DFT results

Task: estimate the DFT-r2SCAN result for CuGa2Te4 [Fmm2].
Answer: cell volume per atom 29.4 Å3/atom

Q: What does rigid-ion Morse (force field) give for K2NiF4-type Ba2SnO4 (strained +3% in shear between [110] and [001])?
A: The strain energy per atom is 1.410 meV atom⁻¹ and the tangential stress is 0.924 GPa.

Q: What does r2SCAN+D3(BJ) give for C8O4Te2 [Pnnm, orthorhombic] (ε_biax = +3% in the (001) plane)?
A: The cell volume per atom is 17.0 Å3/atom.

Task: estimate the PBE0 result for C50H56F4N4O2 [P-1, triclinic].
Answer: theoretical bandgap 1.25 eV

Task: estimate the HSEsol result for Cs2SeO3 [P321].
Answer: theoretical smallest direct gap 5.519 eV

Q: What does DFT-PBEsol give for TiPt3 [Pmmn, orthorhombic]?
A: The heat of formation is -0.85 eV/atom.

Q: What does DFT-PBEsol give for SrCaO2 [P-3m1, trigonal]?
A: The θ_D from the mean sound velocity is 461.0 K.

Task: estimate the DFT-PBEsol result for chalcopyrite-type CuPN2 (ε_biax = -1.2% in the (001) plane).
Answer: theoretical smallest direct gap 2.045 eV